Calculated properties

When hexagonal PbFe (P6/mmm) is calculated with v2-sregTM, the magnetic moment per atom is 1.17 μB per atom.

We ran r2SCAN on a (110)-oriented slab of FeCo (≈8 Å thick, Fe → Pt substitution at the outermost Fe sites) and found that its magnetic moment per atom is 1.79 μB per atom.